With PBEsol, we obtain for NbTiSi (P-62m) a ΔH_f of -0.7 eV atom⁻¹.
Calculations on PbHgSTe (Pmm2) with r2SCAN+SOC yield a ΔH_f of -0.2 eV atom⁻¹.